Calculated properties

[rev-vdW-DF2] reaction MoHCp(CO)3* + O* → MoHCp(CO)2* + CO2* on Mo(110) precovered with 11.4 O per nm², slab area 1.75 × 10⁻¹⁴ cm² per cell (remark: this method missed its lab check on clean surfaces' barriers; a bond is so stretched that an adsorbate may be little more than its pieces; it may split as it lands; the layer rearranges into a lower form than its reference; the layer has a lower arrangement that the search missed; the barrier may be far too high, as the path may not begin at the reactant's lowest pose; the layer rearranges into a higher form than its reference, and a lower one may exist): activation energy relative to the separately adsorbed reactants = 2.76 eV
[optB88-vdW//rev-vdW-DF2] reaction Ir(EtCp)(chd)* + H* → Ir(chd)* + EtCpH* on Ir(211), EtCpH: 1-ethylcyclopentadiene, chd: 1,3-cyclohexadiene (remark: the same calculation in rev-vdW-DF2 missed its lab check; an adsorbate's ring lies on the surface, and has nearly left its metal; close to its periodic image, so may depend on the cell's size; a lower path, on which other bonds change too, may exist; a much lower path may exist; only an estimate, as no saddle converged): activation energy relative to the separately adsorbed reactants = 2.10 eV